DFT results

compound	symmetry	system	functional	remark	result
pentatungsten trisilicide	I4/mcm, No. 140	V_{Si} center	RPBE + transition-state theory with r2SCAN vibrations	the same calculation in r2SCAN missed its lab check on diffusion in compounds; a lower path may exist	log10 of the defect's own diffusion coefficient in cm²/s at 300 °C (in the basal plane) -46.0
a-In–Ga–Zn–O with cation ratio In:Ga:Zn = 1:4:1	-	Ga atom (neighbours O at 1.88, 1.95, 1.96 and 2.17 Å; H at 1.58 Å; nearest metal Ga at 3.06 Å; 1.58 Å from the defect) at an O vacancy holding one H (charge +1; as H on metal; the missing O was bonded to 1 In and 2 Ga; nearest metals Ga at 1.9 Å, In at 2.5 Å, Ga at 2.9 Å, Ga at 2.9 Å and Ga at 3.3 Å)	r²SCAN	not checked against measurements; a learned potential made the glass; without the cell's charged background, about 0.2 eV higher per unit of positive charge; with the core hole its sign may differ	initial-state Ga 1s binding-energy shift (relative to its element's mean in the defect-free film) -0.19 eV; initial-state Ga 1s binding-energy shift (relative to the same atom without the defect) -0.15 eV
gaseous SiI3OCH(CH3)2	-	10 Pa mixed with 100 Pa of N₂	unimolecular rate theory on ωB97M(2)//PBE0-D3(BJ)	the same calculation in ωB97M-V missed its lab check on main-group rates	log10 of the total one-step unimolecular decomposition rate in s⁻¹ (100 °C) -16.9; log10 of the total one-step unimolecular decomposition rate in s⁻¹ (200 °C) -10.3; log10 of the total one-step unimolecular decomposition rate in s⁻¹ (300 °C) -6.0; log10 of the total one-step unimolecular decomposition rate in s⁻¹ (400 °C) -3.0; temperature at which the total one-step unimolecular decomposition rate reaches 0.01 s⁻¹ 440 °C
wurtzite ZnO with 25% Ca on the cation sublattice	-	(0001) film, +1% biaxial strain, one Zn₃₆Ca₁₂O₄₈ SQS	r²SCAN	not checked against measurements	static permittivity perpendicular to c (at fixed strain) 8.62; static permittivity along c (at fixed strain) 10.91